Formula & Symmetry & Case & Method & Result \\
\hline
Mg2CdZnSe4 & Cm & (010) surface, 8.3 Å film & LDA & ionization energy 6.30 eV \\
Pd5Zn2Al & I4/mmm & (100) surface, 6.0 Å film & PBEsol & surface energy σ 1.69 J m-2 \\
Al2PSb (010) surface & Pmc2_1 & 14.2 Å film & r2SCAN & E_vac − E_CBM 4.02 eV \\
Y8CN3 & R-3m & - & r2SCAN & average DOS within approximately ±0.4 eV of the Fermi level 0.679 states/eV per atom \\